Calculated properties

At the r2SCAN meta-GGA level, LaNiAs [P63/mmc] shows a volume of 20.5 Å³/atom.